monoclinic CaLa₂In₃Te₆ (C2/m) | r2SCAN+rVV10 | mean atoms-in-molecules (AIM) charge on Ca 1.45 e | mean atoms-in-molecules (AIM) charge on La 1.68 e | mean atoms-in-molecules (AIM) charge on In 0.60 e | mean atoms-in-molecules (AIM) charge on Te -1.10 e
Sc6RuRh (I4/mmm) | r2SCAN meta-GGA | mean atoms-in-molecules (AIM) charge on Sc 0.78 e | mean atoms-in-molecules (AIM) charge on Ru -2.39 e | mean atoms-in-molecules (AIM) charge on Rh -2.27 e
Y2ZrNi2 (Immm) | r2SCAN meta-GGA | mean atoms-in-molecules (AIM) charge on Y 1.45 e | mean atoms-in-molecules (AIM) charge on Zr 0.48 e | mean atoms-in-molecules (AIM) charge on Ni -1.69 e
tetragonal V₈Fe (I4/mmm) | r2SCAN meta-GGA | mean atoms-in-molecules (AIM) charge on V 0.14 e | mean atoms-in-molecules (AIM) charge on Fe -1.09 e
monoclinic C₁₁H₁₆Cl₃N₃OV (P2₁) | r2SCAN+rVV10 | mean atoms-in-molecules (AIM) charge on N -1.32 e | mean atoms-in-molecules (AIM) charge on H 0.17 e | mean atoms-in-molecules (AIM) charge on V 1.99 e | mean atoms-in-molecules (AIM) charge on C 0.20 e | mean atoms-in-molecules (AIM) charge on O -0.79 e | mean atoms-in-molecules (AIM) charge on Cl -0.68 e
orthorhombic SiNF (Pmn2₁) | r2SCAN+rVV10 | mean atoms-in-molecules (AIM) charge on Si 3.26 e | mean atoms-in-molecules (AIM) charge on N -2.39 e | mean atoms-in-molecules (AIM) charge on F -0.87 e
tetragonal Cu₂GaAlTe₄ (I-42m) | r2SCAN+rVV10 | mean atoms-in-molecules (AIM) charge on Cu 0.20 e | mean atoms-in-molecules (AIM) charge on Ga 0.69 e | mean atoms-in-molecules (AIM) charge on Al 1.96 e | mean atoms-in-molecules (AIM) charge on Te -0.76 e
monoclinic FrTlMnCl₄ (P2₁/m) | r2SCAN+U+rVV10 | mean atoms-in-molecules (AIM) charge on Fr 0.89 e | mean atoms-in-molecules (AIM) charge on Tl 0.75 e | mean atoms-in-molecules (AIM) charge on Mn 1.37 e | mean atoms-in-molecules (AIM) charge on Cl -0.75 e
rhombohedral KPrS₂ (R-3m) | r2SCAN+rVV10 | mean atoms-in-molecules (AIM) charge on K 0.81 e | mean atoms-in-molecules (AIM) charge on Pr 1.97 e | mean atoms-in-molecules (AIM) charge on S -1.39 e
monoclinic Ba₂CoO₄ (P2₁/c) | r2SCAN+U | mean atoms-in-molecules (AIM) charge on Ba 1.60 e | mean atoms-in-molecules (AIM) charge on Co 1.66 e | mean atoms-in-molecules (AIM) charge on O -1.21 e
trigonal Rb₂PaCl₆ (P-3m1) | r2SCAN+rVV10 | mean atoms-in-molecules (AIM) charge on Rb 0.89 e | mean atoms-in-molecules (AIM) charge on Pa 2.47 e | mean atoms-in-molecules (AIM) charge on Cl -0.71 e
monoclinic Li₃Mn₂PaSe₆ (C2/m) | r2SCAN meta-GGA | mean atoms-in-molecules (AIM) charge on Li 0.90 e | mean atoms-in-molecules (AIM) charge on Mn 1.19 e | mean atoms-in-molecules (AIM) charge on Pa 2.18 e | mean atoms-in-molecules (AIM) charge on Se -1.21 e